[an optimally tuned hybrid with spin-orbit coupling] tetragonal Zr5Lu2O13 (space group I-4m2, tetragonal): theoretical band gap = 5.01 eV
[HSE06 hybrid DFT] AgAlP2S6 (space group C2): theoretical band gap = 2.82 eV
[r2SCAN meta-GGA] TmAgSe2 (space group Pnma) (remark: 4f levels left out): theoretical band gap = 2.22 eV
[r2SCAN+rVV10] rhombohedral Ca3Ba5Te8 (space group R-3m, rhombohedral): theoretical band gap = 1.77 eV
[GW (G₀W₀@r2SCAN)] hexagonal indium monosulfide (space group P6_3/mmc, hexagonal), start: r²SCAN: theoretical band gap = 1.94 eV; vs experimental value: InS (orthorhombic, Pnnm): band gap = 2.07 eV (4.2 K)
[HSE06 hybrid DFT] monoclinic Nb2Ca4O9 (space group P2_1/c, monoclinic): theoretical band gap = 4.95 eV
[HSE06 hybrid DFT] monoclinic RuGdSr2O6 (space group P2_1/c, monoclinic): theoretical band gap = 2.40 eV
[HSE06 hybrid DFT] Ag16Be8Ge7RuO32 (space group I-4): theoretical band gap = 0.88 eV